{"formula": "ZnCr(BO3)2", "sg": "R-3", "xc": "r²SCAN+U", "average spin moment per Cr atom including induced moments [μ_B]": 2}